Simulation summary

* a Ga dangling bond (backed by three N) with added F near the interface of Si3N4 on the polar faces of GaN, 0.6 Å into the GaN from interface 1, the Ga face, (0001), of GaN against Si3N4: r²SCAN (remark: one site in one model; shallow levels aren't counted; a lower structure may be missing; the passivant also bonds to other atoms; the carrier is trapped on other atoms nearby) stable charge with the Fermi level at the VBM of GaN 1 e, stable charge with the Fermi level at the CBM of GaN 0.00 e